1. H-passivated Si(111) (one H per top-layer Si) after substitution of Br for H at 7.8 nm⁻², recoil ejection of Br from the surface, T = 0 K, cell area A = 1.15 nm², outward recoil ⊥ surface, outermost Br bound to 1 surface Si: r2SCAN+rVV10 on r2SCAN geometries (remark: the same calculation in r2SCAN missed its lab check on differences between elements' cohesive energies) frozen-geometry removal energy E_rem of neutral Br 3.62 eV